Computed values

DFT (LDA) run on orthorhombic ordered TiSi₀.₅Ge₀.₅ [Pmmm, no. 47], uniaxial [001] strain of -3%, laterally clamped finished: near-Fermi-level density of states (DOS, window half-width ≈ 0.2 eV) = 0.553 states/eV per atom, elastic strain energy = 5.930 meV/atom, uniaxial stress (tension positive) = -4.333 GPa
HSE06@PBE run on hexagonal YAlN₂ [P6̄m2, no. 187] finished: calculated smallest valence-to-conduction band gap at the same k-point = 1.517 eV
DFT-r2SCAN run on tetragonal BiSi₂NbO₈ [I4̄m2, no. 119] finished: orientationally averaged effective hole mass (harmonic average) = 0.589 m0
WC run on tetragonal Pt₃Fe₂Ni₅ [P4/mmm, no. 123] finished: net magnetic moment μ = 0.9 Bohr magnetons per atom